DFT results

| formula | system | method | remark | result |
|---|---|---|---|---|
| amorphous InGaZnO4 | O atom (of a hydroxyl; neighbours Ga at 1.97 Å (which has 5 O), In at 2.15 Å (6 O); H at 0.975 Å; 0.98 Å from the defect) at interstitial H (charge -1; as a hydroxyl; nearest metals Zn at 2.2 Å, Zn at 2.3 Å, Ga at 2.4 Å, In at 2.7 Å and In at 3.0 Å) | HSE06 on r²SCAN geometries | such values missed their lab check; a learned potential made the glass; it may ionize in a larger cell; metals trap two of the electrons, and in HSE06 such forms are almost never as stable as charge +1; includes a lasting rearrangement of the glass; the sign means little, as η is near 1 | C_Q (e²qQ/h) of ¹⁷O 5.66 MHz; EFG tensor asymmetry 0.84 |
| C-loss channel forming CH⁻ in DEA to gaseous C2H | parent molecule: ethynyl radical | B2GP-PLYP-D3(BJ)//ωB97X-D3(BJ) | not checked against measurements | thermochemical onset at 0 K 6.30 eV |
| free-standing HfO2 slab (parent phase: monoclinic P21/c, orientation: (110), cation layers: 16) | bare | r²SCAN+rVV10 | this method missed its lab check | cation layer 1–2 spacing change vs. bulk (layer 1 at surface, avg. of both sides) -16.3 %; cation layer 2–3 spacing change vs. bulk (layer 1 at surface, avg. of both sides) 7.0 %; cation layer 3–4 spacing change vs. bulk (layer 1 at surface, avg. of both sides) -4.3 %; cation layer 4–5 spacing change vs. bulk (layer 1 at surface, avg. of both sides) 1.4 %; cation layer 5–6 spacing change vs. bulk (layer 1 at surface, avg. of both sides) -0.9 %; cation layer 6–7 spacing change vs. bulk (layer 1 at surface, avg. of both sides) 0.3 % |
| isolated Cr atom on a suspended pristine 1H-MoTe2 monolayer | at its deepest site | r²SCAN+rVV10 | - | vertical distance from the sheet midplane 0.00 Å; net Bader charge of Cr 0.62 e; Hirshfeld spin moment of Cr 1.95 Bohr magnetons; M_tot 2 Bohr magnetons; shortest Cr–Mo distance d_min 2.43 Å; shortest Cr–Te distance d_min 2.69 Å |